First-principles data

* hexagonal vanadium diboride: r²SCAN, for the best-conducting or the mean polarisation (remark: above a zero of ε1 at 0.78 eV that is too damped to count) energy of the lowest plasmon for the best-conducting or the mean polarisation 11.70 eV
* monoclinic Ca2 Ni3 O8 in No. 12: r²SCAN+U energy of formation -1.59 eV/atom
* Nb2Se3 in P21/m: r²SCAN+rVV10 density 6.93 g/cm³, energy above competing phases 29 meV/atom, cohesive energy 5.35 eV/atom, states at Fermi level 0.40 per eV per atom; vs lab value: density 7.012 g/cm³ (Mo2S3 type, X-ray density, X-ray diffraction)
* monoclinic Ge2 P4 Sr3 in No. 14: AMSET without the carriers' screening of phonons (r²SCAN's bands fitted to HSE06's, with spin-orbit coupling) share of polar phonons in the pure crystal's scattering of holes at 600 K 98 %, ratio of the best axis's peak power factor with holes at 600 K by AMSET to the worst axis's at that doping 3.2, peak power factor with holes at 600 K by AMSET along the best axis 6.0 μW/(cm K²), conductivity with 10¹⁹ holes per cm³ at 600 K by AMSET 16 S/cm, mobility with 10¹⁹ holes per cm³ at 600 K by AMSET 10 cm²/(V s)
* chalcopyrite BeSiAs2: strained cells' stresses (r²SCAN+rVV10) longitudinal modulus, as AMSET was given it 171 GPa
* tetragonal C4 Nb1 Ta4 in No. 87: DFT (r2SCAN) shear modulus 180 GPa, Young's modulus 445 GPa
* MgHfO3 in R3c: DFT (r2SCAN) density 7.33 g/cm³, energy above competing phases 32 meV/atom, cohesive energy 6.76 eV/atom
* orthorhombic Co1 Fe1 Zr1 in No. 74, (211) surface: DFT (r2SCAN) surface energy 2.26 J/m2